First-principles data

- NbVB8 (C2/m), at 3 GPa: HISS calculated energy band gap 0.00 eV
- B20 nickel monosilicide, under uniaxial strain of +2.4% in the [001] direction, other dimensions fixed: PET-MAD-S 1.6 (machine-learned potential) strain energy 3.075 meV atom⁻¹, uniaxial stress (tension positive) 3.626 GPa
- CoFe₂ (C2/m): HSE12s calculated energy band gap 0.00 eV
- HfLi₂Sr₂Se₅ (C2/m): DFT-PBEsol E_f -1.59 eV per atom